Computed values

Zr–O bond cleavage in ZrF3-OZr(OH)3 (a cluster model of ZrO2) by H3PO4 in aqueous solution, pathway other than the lowest located, new ligand first coordinates at the metal center, 3 additional waters treated explicitly, 1 molar etchant / PBE0-D3(BJ)/SMD//B3LYP-D4 (remark: this method missed its lab check; the metal has fewer neighbors than in many solids, so may react far more easily than its film; the metal may hold too few waters; ωB97M-V's barriers on metals are below measured ones; forms with a further bridge, which can be much lower, were left out) / overall free-energy barrier ΔG‡ (25 °C, largest climb from the reactants or any earlier minimum) 59.4 kJ/mol
a-In–Ga–Zn–O with cation ratio In:Ga:Zn = 2:1:3, O atom (bonded to 2 In, 1 Ga and 1 Zn; 3.07 Å from the defect) at an O vacancy holding two H (charge 0; as two H on metals; the missing O was bonded to 1 In, 1 Ga and 2 Zn; nearest metals Ga at 1.9 Å, Zn at 2.1 Å, Zn at 2.1 Å, In at 2.4 Å and Zn at 3.3 Å) / r²SCAN (remark: such values missed their lab check; a learned potential made the glass) / nuclear quadrupole coupling constant C_Q of ¹⁷O -1.47 MHz / quadrupolar asymmetry parameter η_Q 0.69
clean W(100), one impact of a neutral 15 eV He atom, normal incidence, impact parameters 1.27 Å to top-layer W and 1.01 Å to W at depth 1.5 Å, slab at 0 K, depth measured from the topmost host atom, positive inward / r2SCAN molecular dynamics (remark: one trajectory, not a mean) / instantaneous depth of the bombarding particle 17.3 fs into the trajectory 0.41 Å / instantaneous depth of the bombarding particle 23.8 fs into the trajectory -0.71 Å / instantaneous depth of the bombarding particle 29.1 fs into the trajectory -1.94 Å / instantaneous depth of the bombarding particle 31.6 fs into the trajectory -2.56 Å / instantaneous depth of the bombarding particle 36.7 fs into the trajectory -3.79 Å
hexagonal tungsten monocarbide (WC) (space group P-6m2, no. 187), nickel diffusing by the vacancy mechanism, substitutional on the W site, paired with V_W / RPBE on r2SCAN geometries (remark: the same calculation in r2SCAN missed its lab check) / activation energy for diffusion with a frozen-in vacancy concentration 2.80 eV
underdense amorphous InGaZnO4 of density 4.75 g/cm³, O atom (bonded to 1 In and 3 Zn; 3.19 Å from the defect) at an O vacancy holding one H (charge -1; as H on metal; the missing O was bonded to 2 In and 1 Ga; nearest metals Ga at 1.9 Å, In at 2.0 Å, In at 2.2 Å, Zn at 3.3 Å and Zn at 3.4 Å) / HSE06 on r2SCAN geometries (remark: such values missed their lab check; a learned potential made the glass; the structure isn't a minimum in HSE06; metals trap two of the electrons, and in HSE06 such forms are almost never as stable as charge +1) / nuclear quadrupole coupling constant C_Q of ¹⁷O 3.03 MHz
isolated Y atom on a suspended pristine 1T-HfSe2 monolayer, as adsorbed / r2SCAN+rVV10 (remark: the spin state depends on the k-mesh) / Hirshfeld magnetic moment of Y 0.21 Bohr magnetons / net magnetic moment (spin) 3 Bohr magnetons
wurtzite AlN (space group P63mc), interstitial Zn / HSE06 (remark: a lower state may be missing; a charge may not be stable; the host's gap may be too narrow; this method missed its lab check) / acceptor ionization energy (0/-1) 5.60 eV / (0/-1) acceptor level below the conduction band 0.00 eV
interstitial C impurity at a Σ17 asymmetric high-angle grain boundary in bcc Mo (61.9°, (1 -5 5)/(-7 -1 1)), MLFF-screened site, rank 27 out of 64 counting from the most stable, areal solute concentration 0.71 atoms/nm² / RPBE (remark: not checked against measurements) / solute segregation energy with respect to the most stable solute site in bulk Mo (negative for attraction) -0.81 eV
clean Ru(0001), Si atom (in C3H9Si; bonded to 3 C, and to 3 Ru of the surface) of reacted SiMe3Cl (split into C3H9Si (on Ru) and Cl (on Ru)), surface concentration Γ = 0.99 nm⁻² / PBEsol ΔSCF on r2SCAN+rVV10 geometries (remark: its lab check passed, but had no case like this; other products may be lower) / binding energy of the Si 2p3/2 photoemission line (zero at the Fermi level, calibrated using one measured line) 99.72 eV
a-In–Ga–Zn–O with cation ratio In:Ga:Zn = 1:1:4, Zn atom (bonded to 4 O; 3.81 Å from the defect) at an O vacancy holding two H (charge 0; as two H on metals; the missing O was bonded to 1 Ga and 2 Zn; nearest metals Zn at 1.8 Å, Zn at 1.9 Å, Ga at 2.4 Å, Zn at 3.3 Å and Ga at 3.3 Å) / HSE06 on r2SCAN geometries (remark: such values missed their lab check; a learned potential made the glass) / C_Q (e²qQ/h) of ⁶⁷Zn 15.2 MHz
gas-phase ligand exchange Ir(acac)(CO)2 + SiH3N(CH3)2 → Ir(N(CH3)2)(CO)2 + SiH3OC(CH3)(CHC(CH3)(O)), acac: acetylacetonate / transition-state theory with Eckart tunneling on r2SCAN-D4//ωB97X-D3(BJ) (remark: not checked against measurements; a far lower saddle may exist) / log10 of the bimolecular rate constant in cm³/(molecule·s) at 100 °C (high-pressure limit) -26.8 / log10 of the bimolecular rate constant in cm³/(molecule·s) at 200 °C (high-pressure limit) -24.4 / log10 of the bimolecular rate constant in cm³/(molecule·s) at 300 °C (high-pressure limit) -22.9 / log10 of the bimolecular rate constant in cm³/(molecule·s) at 400 °C (high-pressure limit) -21.9
the reaction SiF3N(CH3)2* → SiF2N(CH3)2* + F* on Si-terminated PtSi(011) (axes b < a < c) / harmonic transition-state theory on RPBE//rev-vdW-DF2 / base-10 logarithm of the per-site reverse rate constant in s⁻¹ at 300 °C and unit coverages -2.1 / log10 of the reactive sticking probability at 300 °C -13.7